Calculated properties

YPd₂Si(100) surface in Pnma, #62, film thickness 10.9 Å by HSE06 hybrid DFT → computed E_gap 0.00 eV